Computed values

A (001)-oriented film of cobaltous oxide (CoO) (about 12 Å thick, with Mn for the outermost Co) was studied in rVV10+U, where its work function equals 3.56 eV.
an Al3 Ni1(111) slab (space group Pm-3m, No. 221) (8.9 Å film) was studied in PBEsol, where its work function equals 4.21 eV.
an Au1 Co1 Si2(010) slab (space group Pmc21, No. 26) (12.0 Å film) was studied in PBE, where its work function equals 4.35 eV.
The (100) surface of Co2ZrSi2 (space group I4/mmm) (7.4 Å film) was studied in PBE, where its work function equals 4.50 eV.
Within PBE, the (11-20) surface of PtCoOSe (space group R3m) (7.7 Å film) is found to have a work function of 4.80 eV.
a MgAgAs-type ScAuSn(110) slab (6.8 Å film) was studied in PBEsol, where its work function equals 4.42 eV.
The (100) surface of TiCuAl2 (space group Pmn21) (8.2 Å film) was studied in LDA, where its work function equals 4.50 eV.
a Nb1 O4 Ti1(010) slab (space group Cmmm, No. 65) (13.4 Å film) was studied in LDA, where its work function equals 4.61 eV.
Within PBE, a (0001)-oriented film of Hf1 Sn2 (about 13 Å thick, with Pb for the outermost Sn) is found to have a work function of 3.92 eV.
The (110) surface plane of elemental tin (Sn) (space group Fm-3m, No. 225) (8.5 Å film) was studied in LDA, where its work function equals 4.13 eV. As measured, Sn (I41/amd) has a work function of 4.38 eV (average of many determinations).
Within r2SCAN, a Nb1 W4(110) slab (space group I4/mmm, No. 139) (4.5 Å film) is found to have a work function of 4.57 eV.
Within r2SCAN+SOC, the (101) surface of TiSb2 (space group I4/mcm) (4.3 Å film) is found to have a work function of 4.52 eV.
Within PBEsol, the (100) surface of Be3Ni (space group I4/mmm) (4.7 Å film) is found to have a work function of 4.71 eV.
Within PBE, an α-ditantalum carbide(10-10) slab (5.4 Å film) is found to have a work function of 3.70 eV.
Within PBEsol, a sheet of TaSe2 is found to have a work function of 5.43 eV.
Within PBEsol, a N2 Ta1 W1(11-20) slab (space group P3m1, No. 156) (6.0 Å film) is found to have a work function of 3.88 eV.